Computed values

When orthorhombic CdSnO3 is calculated with LDA (remark: doubtful: it includes the strain energy of another functional's geometry), the ΔEf is -1.72 eV atom⁻¹.
When HfTiSe4 [Pmn21] is calculated with HSE06 (remark: doubtful: it includes the strain energy of another functional's geometry), the ΔEf is -1.19 eV atom⁻¹.